PdGa (Pm-3m) by HSEsol (remark: without LO-TO splitting) → highest optical phonon frequency at Γ 156 cm⁻¹
Co2Cu5Ni (No. 10) by MACE-MPA-0 (machine-learned potential) → B_0 149 GPa
Ga3AlAs3P (No. 160) by DFT (r2SCAN) (remark: without LO-TO splitting) → highest optical phonon frequency at Γ 435 cm⁻¹
SnGe4SSe4 (No. 160), -3% uniaxial strain along [0001] by SevenNet-l3i5 (machine-learned potential) → lowest q = 0 optical phonon frequency ν_opt (minus sign if imaginary) 34.59 cm⁻¹
HfTaNbIr (No. 216) by DFT (PBEsol) → formation enthalpy -0.4 eV/atom
Pd2NiSn (No. 123) by hybrid DFT (HSE06) → calculated electronic band gap 0.0 eV
IrPt2Al2 (No. 164), at 5 GPa by DFT (PBEsol) → lowest q = 0 optical phonon frequency ν_opt (minus sign if imaginary) 126.5 cm⁻¹
W4NbMo3 (No. 8) by DFT (r2SCAN) → calculated electronic band gap 0.0 eV
Sb4O2S2TeSe (Cm), +2% uniaxial strain along [010], other dimensions held by r²SCAN+D3(BJ) (remark: without LO-TO splitting) → highest optical phonon frequency at Γ 587 cm⁻¹
HfMo2TiN2 (No. 6) by DFT (PBEsol) → electron-phonon resistivity at 300 K 26 μΩ cm
Ga3PAs2 (No. 119), +1.2% biaxial strain in the (001) plane by DFT (r2SCAN) → E_strain 2.379 meV per atom, average in-plane stress (tensile positive) 1.530 GPa
CdAg2VS4 (No. 82) by hybrid DFT (HSE06) → formation enthalpy -0.6 eV/atom